crystal & symmetry & system & functional & result \\
\hline
W2Fe6SiGe3 & I4mm & +1.2% biaxial strain in the (001) plane & r²SCAN & lattice parameter along the a axis 3.975 Å; lattice parameter c 18.07 Å; mass density 11.04 g cm⁻³; average nearest-neighbor distance 2.440 Å; shortest Ge–neighbor distance in the first coordination shell 2.385 Å; maximum distance from Ge to its first-shell neighbors 2.474 Å \\
CoPt7 & Fm-3m & spins ferromagnetic & GGA-PBEsol & lattice parameter along the a axis 7.756 Å; mass density 20.28 g cm⁻³; average nearest-neighbor distance 2.742 Å \\
monoclinic MoSeTe & #8 & -1% biaxial strain in the (100) plane & r2SCAN+rVV10 & lattice parameter along the a axis 28.22 Å; b 3.390 Å; lattice parameter c 5.866 Å; mass density 7.300 g cm⁻³; average nearest-neighbor distance 2.591 Å; shortest Te–neighbor distance in the first coordination shell 2.700 Å \\
triclinic Cd2Pb4O4BrCl3 & #1 & -1.5% biaxial strain in the (010) plane & r2SCAN+rVV10 & lattice parameter along the a axis 6.350 Å; b 7.065 Å; lattice parameter c 7.531 Å; mass density 7.216 g cm⁻³; average nearest-neighbor distance 2.362 Å; shortest O–neighbor distance in the first coordination shell 2.120 Å \\